DFT results

With MACE-MPA-0 (machine-learned potential), we obtain for the Hg_In defect in wolframite InNbO₄ (substituted fraction x = 1/4) a substitution energy of 4.0 eV. Calculations on Pb substituting for Cd in cinnabar-type CdTe [P3121] (1 in 12) with MS-B86bl (remark: doubtful: it includes the strain energy of another functional's geometry) yield a substitution energy of 0.5 eV.